First-principles data

- chalcopyrite CuBSe₂ (space group No. 122): r2SCAN+rVV10 net magnetic moment 0.00 μB per atom
- Sc5SiSe5 (space group Cm): r2SCAN contrast of the reflectance between polarisations at 555 nm 11 points